Simulation summary

Task: estimate the PBEsol on HSE06 bands + spin-orbit coupling result for valence-band holes in ordered Hf0.25Zr0.75O2 in No. 121 (remark: At their thermal speed the carriers would travel less than 0.5 nm between collisions, so transport in bands, which the calculation assumes, doesn't hold).
Answer: drift mobility μ_d at room temperature 4.3 cm2/V·s, weighted mobility μ_w at room temperature 78 cm2/V·s, diffusivity at room temperature 0.11 cm²/s, momentum relaxation time at room temperature 4.9 fs, percentage of resistivity due to acoustic-phonon scattering, rounded to the nearest 5 percent 5 and 300 K effective mass for conductivity calculations 2.0 m_0

Task: estimate the PBEsol on HSE06 bands result for n-type carriers in PdCaF4 in No. 140 (remark: The power factor isn't converged with the carriers' mesh of wavevectors; At their thermal speed the carriers would travel less than 0.5 nm between collisions, so transport in bands, which the calculation assumes, doesn't hold).
Answer: a-axis drift mobility (300 K) 2.4 cm2/V·s and μ_drift (∥ c, 300 K) 6.6 cm2/V·s